DFT results

Fe$_{2}$Pu$_{3}$N$_{6}$ (space group I4/mmm, no. 139) by DFT (r2SCAN) → local magnetic moment on Fe -1.71 Bohr magnetons
Gd$_{3}$Ni$_{6}$Si$_{2}$ (space group Im$\bar{3}$m, no. 229) by DFT (r2SCAN) → volume per atom 15.3 Å3/atom
Na$_{3}$Tl$_{3}$SrI$_{8}$ (space group R$\bar{3}$m, no. 166) by r2SCAN+rVV10 → minimum Na–I interatomic distance 3.21 Å, minimum Sr–I interatomic distance 3.28 Å, minimum Tl–I interatomic distance 3.47 Å
TiNb2Mo6 (space group P-1) by DFT (r2SCAN) → real part of the dielectric constant at a wavelength of 633 nm -4.9, imaginary part of the dielectric function at 633 nm 27